Relaxed structures from a DFT study of W on Ge's site in Ge4Se3S (P-1)

They can include metastable forms and reference structures, such as a clean host or a free molecule. Learned potentials proposed many of the starting structures, and made any amorphous part.

A periodic cell (Ge31S8Se24W, charge +2, net moment 2 μB), relaxed in DD-RSH-CAM:
64
Lattice="-11.7588 0.0165 -0.0215 3.5389 -2.9523 -10.8487 -3.7098 -11.5476 0.0072" pbc="T T T"
Ge -3.58 -10.487 -9.618
Ge -5.942 -13.397 -9.466
Ge -1.096 -7.742 -9.476
Ge -6.986 -7.575 -9.513
Ge -11.715 -13.403 -9.365
Ge -9.345 -10.567 -9.361
Ge 1.402 -4.893 -9.368
Ge -4.503 -4.729 -9.328
Se -6.069 -10.879 -9.208
Se -9.486 -8.018 -9.19
Se -3.623 -7.984 -9.232
Se -1.116 -5.203 -9.188
Se -2.42 -13.855 -9.094
Se -7.033 -5.035 -9.117
Se -0.12 -10.931 -8.969
Se -8.379 -13.772 -8.933
S -3.176 -10.84 -7.188
S -8.9 -10.8 -6.983
Se -6.557 -7.931 -7.007
S -9.997 -5.21 -7.028
S -3.995 -5.164 -7.004
Se -0.71 -8.094 -6.914
Se -1.57 -2.251 -6.924
Ge -2.894 -13.138 -6.783
Se -7.699 -2.204 -6.768
Ge -6.504 -10.455 -6.686
Ge -9.907 -7.631 -6.675
Ge -4.016 -7.567 -6.7
Ge -1.589 -4.86 -6.688
Ge -0.894 -10.57 -6.599
Ge -7.652 -4.828 -6.589
Ge -8.871 -13.13 -6.376
W -12.83 -12.794 -4.701
Ge -2.874 -1.331 -4.411
Ge -7.921 -6.936 -4.17
Ge -5.387 -4.032 -4.215
Se -10.359 -12.222 -4.069
Ge -4.283 -9.713 -4.102
Ge -10.282 -9.623 -4.145
Ge -2.074 -6.85 -4.076
Ge 0.308 -4.004 -4.108
Se -3.81 -12.297 -3.976
S -9.073 -3.524 -3.962
Se -5.392 -6.56 -3.856
S -7.894 -9.328 -3.839
S -1.97 -9.236 -3.764
Se -11.311 -6.494 -3.815
S -3 -3.661 -3.832
Se -9.237 -0.712 -2.137
Se -3.498 -0.729 -1.9
Se -5.986 -3.584 -1.756
Se -8.391 -6.379 -1.685
Se -10.748 -9.352 -1.635
Se -4.879 -9.422 -1.62
Se -2.504 -6.447 -1.573
Se -11.829 -3.578 -1.627
Ge -13.232 -9.786 -1.485
Ge -7.402 -9.779 -1.5
Ge -8.528 -3.827 -1.543
Ge -6.026 -1.074 -1.539
Ge -2.622 -3.881 -1.406
Ge 0.076 -1.073 -1.416
Ge -5.001 -6.869 -1.348
Ge -10.872 -6.805 -1.314

A periodic cell (Ge31S8Se24W, charge +1, net moment 3 μB), relaxed in DD-RSH-CAM with forces of up to 0.10 eV/Å left:
64
Lattice="-11.7588 0.0165 -0.0215 3.5389 -2.9523 -10.8487 -3.7098 -11.5476 0.0072" pbc="T T T"
Ge -11.772 -13.418 -9.501
Ge -5.829 -13.424 -9.461
Ge -3.519 -10.507 -9.519
Ge -6.957 -7.625 -9.544
Ge -9.331 -10.594 -9.4
Ge -1.067 -7.746 -9.439
Ge -4.46 -4.784 -9.369
Ge 1.403 -4.846 -9.363
Se -6.013 -10.897 -9.201
Se -9.463 -8.05 -9.215
Se -3.593 -7.993 -9.19
Se -6.997 -5.092 -9.192
Se -8.321 -13.8 -9.115
Se -1.104 -5.214 -9.126
Se -2.452 -13.835 -9.009
Se -0.109 -10.954 -9.002
S -3.136 -10.852 -7.099
S -8.866 -10.884 -7.039
Se -6.548 -7.95 -7.025
S -9.927 -5.245 -7.04
S -4.021 -5.135 -7.011
Se -7.558 -2.292 -6.958
Se -0.653 -8.152 -6.888
Se -1.628 -2.212 -6.916
Ge -6.494 -10.485 -6.69
Ge -9.85 -7.663 -6.691
Ge -4.02 -7.541 -6.674
Ge -7.553 -4.889 -6.671
Ge -8.737 -13.275 -6.595
Ge -2.912 -13.164 -6.626
Ge -0.828 -10.636 -6.612
Ge -1.627 -4.789 -6.643
W -8.773 -1.324 -4.868
Ge -10.215 -9.691 -4.159
Ge 0.44 -4 -4.174
Ge -7.906 -6.914 -4.148
Ge -2.096 -6.857 -4.099
Ge -5.415 -3.948 -4.126
Ge -3.176 -1.112 -4.102
Se -10.152 -12.266 -4.017
Ge -4.471 -9.651 -4.046
S -8.914 -3.588 -4.014
Se -4.403 -12.212 -3.856
S -7.849 -9.314 -3.787
S -2.078 -9.245 -3.812
Se -11.306 -6.503 -3.847
Se -5.387 -6.498 -3.821
S -3.055 -3.528 -3.754
Se -9.395 -0.708 -2.369
Se -10.78 -9.376 -1.684
Se -8.386 -6.385 -1.67
Se -11.809 -3.57 -1.707
Se -6 -3.548 -1.668
Ge -13.288 -9.844 -1.578
Se -2.495 -6.432 -1.593
Ge -8.532 -3.819 -1.583
Se -3.644 -0.647 -1.628
Se -4.935 -9.333 -1.546
Ge 0 -1.053 -1.47
Ge -6.173 -1.024 -1.458
Ge -7.471 -9.661 -1.408
Ge -2.586 -3.886 -1.392
Ge -10.874 -6.827 -1.349
Ge -5.005 -6.79 -1.311

A periodic cell (Ge31S8Se24W, net moment 2 μB), relaxed in DD-RSH-CAM with forces of up to 0.11 eV/Å left:
64
Lattice="-11.7588 0.0165 -0.0215 3.5389 -2.9523 -10.8487 -3.7098 -11.5476 0.0072" pbc="T T T"
Ge -11.774 -13.412 -9.491
Ge -3.503 -10.508 -9.461
Ge -6.963 -7.645 -9.54
Ge -5.815 -13.438 -9.429
Ge -9.357 -10.596 -9.381
Ge -1.059 -7.717 -9.411
Ge -4.466 -4.794 -9.376
Ge 1.384 -4.79 -9.342
Se -8.329 -13.803 -9.158
Se -6.01 -10.899 -9.214
Se -9.47 -8.054 -9.207
Se -3.592 -7.981 -9.198
Se -7.006 -5.108 -9.199
Se -1.12 -5.173 -9.122
Se -2.447 -13.795 -8.946
Se -0.122 -10.964 -8.946
S -8.846 -10.915 -7.034
S -3.172 -10.816 -7.048
Se -6.544 -7.962 -7.027
S -9.927 -5.234 -7.03
S -4.048 -5.128 -7.016
Se -7.514 -2.307 -6.963
Se -0.666 -8.144 -6.891
Se -1.664 -2.18 -6.908
Ge -6.473 -10.506 -6.71
Ge -9.897 -7.656 -6.683
Ge -4.015 -7.535 -6.686
Ge -7.544 -4.893 -6.676
Ge -8.679 -13.317 -6.64
Ge -1.655 -4.734 -6.641
Ge -2.821 -13.123 -6.522
Ge -0.855 -10.729 -6.526
W -8.758 -1.326 -4.923
Ge -11.239 -3.981 -4.269
Ge -10.204 -9.76 -4.198
Ge -6.906 -12.648 -4.101
Ge -7.912 -6.921 -4.148
Ge -2.083 -6.857 -4.122
Ge -5.44 -3.932 -4.112
Se -10.139 -12.293 -4.003
Ge -4.495 -9.639 -4.05
S -8.887 -3.589 -4.017
Se -4.425 -12.189 -3.854
Se -11.299 -6.523 -3.865
S -7.836 -9.316 -3.788
S -2.101 -9.241 -3.815
Se -5.395 -6.486 -3.816
S -3.075 -3.519 -3.76
Se -9.395 -0.713 -2.413
Se -11.794 -3.567 -1.76
Se -10.78 -9.399 -1.713
Se -8.401 -6.395 -1.673
Se -5.994 -3.56 -1.653
Ge -13.288 -9.862 -1.594
Se -2.501 -6.421 -1.608
Ge -8.534 -3.826 -1.596
Se -3.649 -0.637 -1.626
Se -4.934 -9.325 -1.539
Ge 0.012 -1.055 -1.486
Ge -6.177 -1.027 -1.458
Ge -7.475 -9.651 -1.41
Ge -10.89 -6.856 -1.376
Ge -2.564 -3.875 -1.409
Ge -5.009 -6.781 -1.308

A periodic cell (Ge31S8Se24W, charge -1, net moment 1 μB), relaxed in DD-RSH-CAM with forces of up to 0.14 eV/Å left:
64
Lattice="-11.7588 0.0165 -0.0215 3.5389 -2.9523 -10.8487 -3.7098 -11.5476 0.0072" pbc="T T T"
Ge -11.756 -13.432 -9.451
Ge -3.483 -10.52 -9.464
Ge -6.965 -7.662 -9.527
Ge -5.779 -13.466 -9.403
Ge -9.379 -10.614 -9.378
Ge -1.047 -7.708 -9.392
Ge -4.456 -4.806 -9.378
Ge 1.386 -4.748 -9.361
Se -8.305 -13.818 -9.164
Se -5.994 -10.917 -9.223
Se -9.471 -8.065 -9.21
Se -3.585 -7.983 -9.21
Se -7 -5.125 -9.198
Se -1.123 -5.156 -9.144
Se -2.415 -13.784 -8.91
Se -0.123 -10.988 -8.918
S -3.188 -10.8 -7.059
S -9.926 -5.229 -7.051
S -8.828 -10.941 -7.042
Se -6.533 -7.982 -7.023
S -4.046 -5.139 -7.021
Se -0.667 -8.127 -6.895
Se -7.455 -2.319 -6.931
Se -1.642 -2.195 -6.907
Ge -6.463 -10.531 -6.726
Ge -9.918 -7.645 -6.69
Ge -4.001 -7.548 -6.702
Ge -7.537 -4.893 -6.68
Ge -1.638 -4.726 -6.659
Ge -4.921 -1.804 -6.658
Ge -0.901 -10.806 -6.462
Ge -2.721 -13.061 -6.424
W -8.732 -1.339 -4.959
Ge -11.243 -3.965 -4.275
Ge -10.208 -9.78 -4.2
Ge -7.92 -6.926 -4.157
Ge -6.953 -12.622 -4.087
Ge -4.509 -9.633 -4.061
Ge -2.094 -6.847 -4.124
Ge -5.459 -3.914 -4.106
S -8.886 -3.606 -4.057
Se -10.128 -12.303 -3.993
Se -11.314 -6.514 -3.864
Se -4.48 -12.172 -3.838
S -7.838 -9.318 -3.781
S -2.109 -9.228 -3.816
Se -5.407 -6.472 -3.815
S -3.098 -3.496 -3.753
Se -9.4 -0.728 -2.462
Se -11.806 -3.551 -1.766
Se -10.781 -9.403 -1.722
Se -8.413 -6.39 -1.681
Se -6.018 -3.542 -1.652
Ge -13.294 -9.887 -1.611
Se -4.931 -9.314 -1.557
Se -2.509 -6.401 -1.608
Ge -8.555 -3.817 -1.638
Se -3.689 -0.622 -1.609
Ge 0.007 -1.029 -1.496
Ge -7.473 -9.635 -1.403
Ge -10.9 -6.859 -1.382
Ge -2.574 -3.853 -1.405
Ge -6.215 -1.001 -1.441
Ge -5.016 -6.776 -1.309

A periodic cell (Ge31S8Se24W, charge -2), relaxed in DD-RSH-CAM with forces of up to 0.18 eV/Å left:
64
Lattice="-11.7588 0.0165 -0.0215 3.5389 -2.9523 -10.8487 -3.7098 -11.5476 0.0072" pbc="T T T"
Ge -6.96 -7.694 -9.502
Ge -5.786 -13.504 -9.4
Ge -11.717 -13.434 -9.361
Ge -9.382 -10.615 -9.354
Ge -3.438 -10.564 -9.412
Ge -1.029 -7.689 -9.365
Ge -4.462 -4.83 -9.391
Ge 1.384 -4.711 -9.342
Se -8.331 -13.84 -9.186
Se -5.966 -10.944 -9.235
Se -9.468 -8.061 -9.179
Se -3.569 -8.01 -9.208
Se -7.001 -5.156 -9.19
Se -1.129 -5.129 -9.165
Se -2.402 -13.756 -8.87
Se -0.099 -10.997 -8.848
S -8.799 -10.973 -7.035
S -3.171 -10.801 -7.022
Se -6.508 -8.042 -7.015
S -9.927 -5.189 -7.037
S -4.053 -5.166 -7.037
Se -0.676 -8.052 -6.892
Se -1.694 -2.216 -6.918
Se -7.459 -2.359 -6.848
Ge -6.428 -10.59 -6.744
Ge -9.962 -7.596 -6.67
Ge -3.984 -7.577 -6.713
Ge -7.521 -4.918 -6.672
Ge -1.646 -4.732 -6.681
Ge -4.902 -1.843 -6.679
Ge -2.671 -13.066 -6.383
Ge -0.874 -10.893 -6.341
W -8.715 -1.334 -4.9
Ge -11.215 -3.936 -4.291
Ge -10.221 -9.781 -4.221
Ge -7.931 -6.899 -4.182
Ge -6.963 -12.606 -4.103
Ge -2.116 -6.822 -4.109
Ge -5.48 -3.887 -4.086
S -8.851 -3.639 -4.065
Se -10.109 -12.3 -3.998
Ge -4.527 -9.612 -4.041
Se -11.337 -6.5 -3.861
Se -4.492 -12.15 -3.823
S -7.845 -9.293 -3.785
S -2.136 -9.193 -3.785
Se -5.424 -6.446 -3.81
S -3.115 -3.476 -3.74
Se -9.404 -0.726 -2.47
Se -11.816 -3.534 -1.776
Se -10.801 -9.396 -1.739
Se -8.429 -6.38 -1.686
Ge -13.31 -9.891 -1.598
Se -2.531 -6.368 -1.592
Ge -8.592 -3.815 -1.639
Se -6.048 -3.515 -1.638
Se -3.698 -0.596 -1.616
Se -4.958 -9.289 -1.543
Ge 0.009 -1.015 -1.487
Ge -7.496 -9.61 -1.409
Ge -10.91 -6.853 -1.384
Ge -2.584 -3.824 -1.396
Ge -6.224 -0.965 -1.441
Ge -5.041 -6.749 -1.305

A periodic cell (Ge31S8Se24W, charge +4), relaxed in DD-RSH-CAM:
64
Lattice="-11.7588 0.0165 -0.0215 3.5389 -2.9523 -10.8487 -3.7098 -11.5476 0.0072" pbc="T T T"
Ge -3.574 -10.487 -9.592
Ge -1.096 -7.74 -9.451
Ge -6.987 -7.58 -9.519
Ge -11.701 -13.381 -9.389
Ge -5.937 -13.379 -9.397
Ge -9.349 -10.573 -9.354
Ge 1.397 -4.887 -9.369
Ge -4.48 -4.702 -9.268
Se -6.064 -10.857 -9.166
Se -9.481 -8.025 -9.189
Se -3.625 -7.977 -9.222
Se -1.128 -5.19 -9.181
Se -7.026 -5.017 -9.179
Se -2.398 -13.853 -9.098
Se -0.126 -10.918 -8.969
Se -8.348 -13.763 -8.75
S -3.168 -10.844 -7.169
S -8.922 -10.763 -6.951
Se -6.576 -7.88 -7.003
S -9.971 -5.21 -7.036
S -3.99 -5.193 -6.953
Se -0.711 -8.079 -6.902
Se -1.518 -2.27 -6.895
Ge -2.842 -13.127 -6.783
Ge -6.525 -10.408 -6.657
Ge -9.907 -7.629 -6.676
Ge -4.02 -7.605 -6.692
Ge -7.623 -4.852 -6.705
Ge -1.574 -4.885 -6.696
Se -7.696 -2.177 -6.741
Ge -0.888 -10.564 -6.602
Ge -8.937 -13.042 -6.281
W -9.11 -1.348 -4.624
Ge -2.972 -1.391 -4.546
Ge -5.312 -4.137 -4.399
Ge -7.916 -6.929 -4.193
Se -10.446 -12.157 -4.07
Ge -4.239 -9.728 -4.11
Ge -10.281 -9.527 -4.126
Ge -2.115 -6.865 -4.05
Ge 0.086 -4.046 -4.093
Se -3.606 -12.322 -4.038
S -9.194 -3.472 -3.99
Se -5.391 -6.616 -3.872
S -2.985 -3.684 -3.855
S -7.903 -9.303 -3.829
Se -11.357 -6.482 -3.786
S -1.943 -9.231 -3.746
Se -9.176 -0.737 -2.112
Se -3.559 -0.743 -2.027
Se -6.02 -3.583 -1.905
Se -8.384 -6.383 -1.678
Se -4.863 -9.453 -1.63
Se -10.723 -9.33 -1.614
Ge -8.465 -3.887 -1.59
Se -11.838 -3.572 -1.614
Ge -6.038 -1.089 -1.555
Ge -13.203 -9.765 -1.472
Ge -7.391 -9.805 -1.499
Se -2.513 -6.445 -1.539
Ge 0.099 -1.061 -1.465
Ge -2.641 -3.881 -1.386
Ge -5.007 -6.885 -1.345
Ge -10.874 -6.779 -1.279
